Computed values

r2SCAN+rVV10 gives the reaction Si-CH3 + NH3 → Si-NH2 + CH4 of one molecule with one Si-CH3 bond in hydrogenated amorphous silicon carbon nitride (SiCN:H) with 39 at.% H (model composition Si36N22C28H54) (at one 1.87 Å bond picked as typical, with the attacked Si bonded to 2 N and 2 C, and the leaving C to 3 H and 1 Si at angles of 107°, 111° and 115° to the bond, in the product) (remark: the glass is a bond-switching model) a separation between the Si under attack and the incoming molecule's N of 1.71 Å.